DFT results

r²SCAN gives CuAu<sub>2</sub>AgSn<sub>4</sub> (space group #10) a density of states within about 0.2 eV of the Fermi level of 0.315 states/eV per atom.
GGA-PBE gives TaRuCo2 (space group P4/mmm) (+1.5% shear strain between [001] and [110]) a density of states within about 0.2 eV of the Fermi level of 1.081 states/eV per atom, a mean Fermi velocity of 3.110 10⁵ m/s, an energy relative to the unstrained cell of 1.557 meV/atom and a shear stress of 2.581 GPa.
GGA-PBE gives TiSbSe<sub>2</sub>Te<sub>2</sub> (space group #6) a density of states within about 0.2 eV of the Fermi level of 0.375 states/eV per atom.
vdW-DF-C09 predicts that Heusler LuCu<sub>2</sub>In has a density of states within about 0.2 eV of the Fermi level of 0.353 states/eV per atom and a mean Fermi velocity of 7.184 10⁵ m/s.
GGA-PBEsol predicts that rhombohedral trinickel diselenide (space group #155) (-1.5% biaxial strain in the (0001) plane) has a density of states within about 0.2 eV of the Fermi level of 0.395 states/eV per atom, an energy relative to the unstrained cell of 6.091 meV/atom and a mean in-plane stress, positive in tension of -4.446 GPa.
DFT-LDA predicts that Zr4NbN5 (space group I4/mmm) has a density of states within about 0.2 eV of the Fermi level of 0.347 states/eV per atom.
r²SCAN gives Ti<sub>3</sub>VSi<sub>2</sub>Ge<sub>2</sub> (space group #47) a density of states within about 0.2 eV of the Fermi level of 0.584 states/eV per atom.
GGA-PBEsol predicts that Au5Pd (space group R32) has a density of states within about 0.2 eV of the Fermi level of 0.313 states/eV per atom.